Computed values

crystal	space group	case	functional	remark	result	measured
TaW5	Cmmm	-	EAM (force field)	-	mean atomic volume 16.1 Å3/atom	-
cubic Laves phase LaNi2	-	-	LDA	-	electronic DOS in a window of about ±0.2 eV centered on the Fermi energy 0.551 states/eV per atom	-
MgZn2O3	P3m1	+1.5% biaxial strain in the (10-10) plane	PBEsol	-	hole conductivity effective mass (directional harmonic mean) 0.713 mₑ; strain energy 2.834 meV per atom; half-trace of the in-plane stress tensor (compression negative) 2.704 GPa	-
BiTe	R-3m	-	PBE	-	electronic DOS in a window of about ±0.2 eV centered on the Fermi energy 0.644 states/eV per atom	-
zirconium ditelluride (ZrTe2)	P-3m1	-	vdW-DF	-	mean atomic volume 34.0 Å3/atom	-
WCo2Ni2Si7	R3m	+0.5% biaxial strain in the (0001) plane	PBEsol	-	out-of-plane strain normal to (0001) -0.385 %	-
YPb3	Pm-3m	-	LDA (VWN)	doubtful	Fermi-surface average of vF 6.115 10⁵ m/s	-
Tb2YCo13C2	P6/mmm	-	PBE	-	mean atomic volume 12.6 Å3/atom	-
LiPb2ReO6	Fm-3m	-	SevenNet-l3i5 (machine-learned potential)	-	lowest zone-center optical phonon frequency (negative if imaginary) -137.5 1/cm	-
MgZn3O4	P3m1	biaxially strained by +2% in the (0001) plane, cell otherwise fixed	LDA	-	hole conductivity effective mass (directional harmonic mean) 0.581 mₑ; strain energy 9.405 meV per atom; half-trace of the in-plane stress tensor (compression negative) 6.247 GPa	-
Sc6GaN7	Immm	-0.5% equibiaxial strain in (100)	PBEsol	-	strain energy 0.920 meV per atom; half-trace of the in-plane stress tensor (compression negative) -2.457 GPa	-
Sr2PbHfO6	Fm-3m	-	LDA	-	mean atomic volume 14.2 Å3/atom	-
sodium perrhenate (NaReO4)	I4_1/amd	-	r2SCAN+rVV10	-	mean atomic volume 15.8 Å3/atom	-
Ge2CO6	C222	under 5 GPa pressure	AM05	-	CBM effective mass 0.50 mₑ	-
platinum dioxide (PtO2)	-	ultrathin sheet	PBEsol	doubtful: two programs disagree under PBEsol	heat of formation -0.52 eV atom⁻¹	-
TiFeSb	F-43m	-	PBEsol	-	electronic DOS in a window of about ±0.2 eV centered on the Fermi energy 1.144 states/eV per atom; Fermi-surface average of vF 1.875 10⁵ m/s; near-EF spin polarization -66.08 %; G_Hill 50.11 GPa; Young's modulus E in the Hill approximation 133.8 GPa; elastic stiffness coefficient c11 228.6 GPa	-
germanium (Ge)	P4_32_12	-	MACE-MPA-0 (machine-learned potential)	-	bulk modulus K 64 GPa	bulk modulus 76 GPa (Ge-III, st12, pressure derivative fixed at 5, compression)
Au5Ag2	R-3m	+1.5% equibiaxial strain in (0001)	PET-OMAD-S (machine-learned potential)	-	strain energy 3.594 meV per atom; half-trace of the in-plane stress tensor (compression negative) 2.193 GPa	-
Mn4GaAlB4	C2/m	+1% equibiaxial strain in (010)	PBE	-	unit-cell parameter a 5.850 Å; lattice parameter b 5.655 Å; lattice constant c 5.842 Å; crystallographic density Dx 6.385 g/cm³; average nearest-neighbor distance 2.022 Å; shortest Ga–neighbor distance in the first coordination shell 2.361 Å	-
ZrMoN2	P-6m2	+2% equibiaxial strain in (0001)	SevenNet-l3i5 (machine-learned potential)	-	strain energy 12.59 meV per atom; half-trace of the in-plane stress tensor (compression negative) 8.352 GPa	-
CoH	Fm-3m	-	MACE-MPA-0 (machine-learned potential)	-	mean atomic volume 6.3 Å3/atom	-
Sc4BN5	R-3m	-	MACE-MPA-0 (machine-learned potential)	-	heat of formation -1.25 eV atom⁻¹	-
CrNbSe4	-	ultrathin sheet, under an in-plane biaxial strain of +2.4%	revPBE	-	net spin moment 0.50 μB/atom	-
lithium nickel oxide (LiNiO2)	C2/m	-	PBE	-	crystallographic density Dx 4.694 g/cm³; average nearest-neighbor distance 1.958 Å; unit-cell parameter a 5.204 Å; lattice parameter b 2.806 Å; lattice constant c 5.120 Å; lattice parameter β (conventional cell) 112.5 °	LiNiO2 (layered, R-3m): density 4.8 g/cm³ (theoretical (crystallographic) density)